Computed values

At the HSE06 hybrid DFT level, rhodium on the titanium site (Rh_Ti) in tetragonal barium titanate (remark: the perfect host is probably unstable at 0 K) shows a nearest-neighbour Rh–O distance, charge state 0 of 1.98 Å, an off-centre displacement of the Rh atom at charge 0 of 0.14 Å, a nearest-neighbour Rh–O distance, charge state -1 of 2.05 Å, an off-centre displacement of the Rh atom at charge -1 of 0.14 Å, a nearest-neighbour Rh–O distance, charge state -2 of 2.08 Å and an off-centre displacement of the Rh atom at charge -2 of 0.13 Å. At the DD-RSH-CAM level, Rh on La's site in hexagonal La2O3 (space group P-3m1) shows a nearest-neighbour Rh–O distance, charge state -2 of 2.06 Å, an off-centre displacement of the Rh atom at charge -2 of 1.24 Å, a nearest-neighbour Rh–O distance, charge state -3 of 2.09 Å, an off-centre displacement of the Rh atom at charge -3 of 1.22 Å, a nearest-neighbour Rh–O distance, charge state -4 of 2.05 Å and an off-centre displacement of the Rh atom at charge -4 of 1.32 Å.